Calculated properties

AlSc$_{3}$Mn$_{2}$O$_{8}$ (P2$_{1}$3) | r2SCAN+U | G 73 GPa | Young's modulus of elasticity 190 GPa